Simulation summary

r²SCAN gives the recoil ejection of HfCl2 from the surface of m-HfO₂(1̄11) surface, modified from bare by replacing O with 2 Cl (0.8 nm⁻²) (whole-group outward normal kick of HfCl₂ (shared ligands counted), surface bonds 5 Hf-O + 3 Cl-Hf, Hf depth 1.77 Å below the highest atom, 1.31 nm² cell at 0 K) a mean Bader charge on the bonded O neighbors before the kick of -1.30 e.

B3LYP-D4/C-PCM gives the aqueous cleavage of the W-O bond of WO2(OH)-OWO2OH (a cluster model of WO3) by HF (4 further explicit waters, etchant at 1 mol/L, a path on which the metal first binds the new group) (remark: this method missed its lab check; the metal has fewer neighbors than in many solids, so may react far more easily than its film; the metal may hold too few waters; ωB97M-V's barriers on metals are below measured ones; forms with a further bridge, which can be much lower, were left out) a ΔG at 25 °C from the lower to the upper of the two points defining the ωB97M-V barrier of 55.2 kJ/mol.